DFT results

At the DFT code (PBE) level, Al3Li with 3% Be substituted for Al shows a glide-plane antiphase boundary energy γ_APB of 130 mJ/m², a cross-slip plane antiphase boundary energy of 62 mJ/m² and a solute-induced Δa/a₀ of -0.519 %.
According to r2SCAN meta-GGA, SrV2Al20 [Fd-3m] has a magnetic moment per atom of 0.00 Bohr magnetons per atom.
At the r2SCAN+rVV10 level, SrCuBi [P63/mmc] shows a ρ of 7.34 g cm⁻³, a formation energy ΔE_cp relative to the most competing phases of 40 meV/atom, a cohesive energy E_c of 3.51 eV/atom and an electronic density of states at the Fermi level N(E_F) of 0.01 per eV per atom.
At the r2SCAN meta-GGA level, β-lutetium pyrosilicate shows a high-frequency dielectric constant of 3.10, a lowest Γ-point optical vibrational wavenumber of 91 cm-1 and a wavenumber of the highest vibrational mode at the Brillouin zone center with TO–LO splitting of 1172 cm-1.
According to optB86b-vdW, lithium oxychloride [P4/nmm] has a formation enthalpy of -1.84 eV/atom.
According to r2SCAN meta-GGA, TbSc2Ni3Sb3 [I-4m2] has a V/N of 19.5 Å^3/atom.
At the DFT code (PBEsol) level, Si: the Si(001) surface with 1 Ge and 2 Si added, structure 1a11c0 shows an energy relative to the starting structure of -0.01 eV.
At the VASP (PBE) level, Sb-containing Ge(001) at −1% strain in equilibrium with a reservoir of Cl at Δμ = −0.04 eV shows a surface energy γ of 0.209 J/m2, an average surface stress of -0.173 N/m, a distance in μ from phase coexistence of 0.59 eV and an energy change upon segregation ΔE_seg of -0.915 eV.